First-principles data

When the V_P defect in C₂H₁₀N₂O₆P₂Zn₂ in P2₁/c, monoclinic is calculated with r²SCAN+rVV10 with HSE06 band edges, the zero-phonon energy for hole capture at a centre of charge -2 is 3.78 eV, the Franck–Condon relaxation energy on hole trapping by the -2 charge state is 1.27 eV, the average phonon energy for hole capture in charge state -2 is 56 meV, the ΔEb (classical, nonradiative hole capture, q = -2) is 1.25 eV, the emission peak energy for radiative hole capture in charge state -2 is 2.52 eV and the emission FWHM at 300 K for hole capture in charge state -2 is 0.70 eV.

We ran r²SCAN+rVV10 with HSE06 band edges on the Cl_S defect in β-GeS₂ (Wyckoff 4e, x = 0.22, y = 0.04, z = 0.38) and found that its zero-phonon energy for hole capture at a centre of charge 0 is 1.98 eV, its Franck–Condon relaxation energy on hole trapping by the 0 charge state is 1.06 eV, its average phonon energy for hole capture in charge state 0 is 21 meV, its HR factor S, lower limit (h⁺ capture, charge state 0) is 50.5, its ΔEb (classical, nonradiative hole capture, q = 0) is 0.20 eV and its emission peak energy for radiative hole capture in charge state 0 is 0.92 eV.

We ran r²SCAN with HSE06 band edges on O vacancy in CaTe3O8 in C2/c (site 8f at 0.1 0.24 0.12) (remark: further charges may be stable; From another starting structure this defect rearranged the whole cell, so a lower form exists, its energies are upper limits, and its levels may be wrong) and found that its zero-phonon line for electron capture in charge state +2 is 2.28 eV, its reorganisation energy λ for electron capture by a centre of charge +2 is 1.31 eV, its mean energy of the phonons coupled to electron capture by a center of charge +2 is 50 meV, its lower-bound Huang-Rhys factor for capture of an electron by the defect with charge +2 is 26.3, its classical barrier height Eb for radiationless electron capture at defect charge +2 is 0.18 eV and its PL peak position for radiative electron capture by the +2 charge state is 0.98 eV.

When La on Ca's site in KCaF3 in Pnma is calculated with r²SCAN with HSE06 band edges, the zero-phonon energy for hole capture at a centre of charge 0 is 8.10 eV, the Franck–Condon relaxation energy on hole trapping by the 0 charge state is 1.86 eV, the average phonon energy for hole capture in charge state 0 is 32 meV, the HR factor S, lower limit (h⁺ capture, charge state 0) is 57.3, the ΔEb (classical, nonradiative hole capture, q = 0) is 5.23 eV and the emission peak energy for radiative hole capture in charge state 0 is 6.24 eV.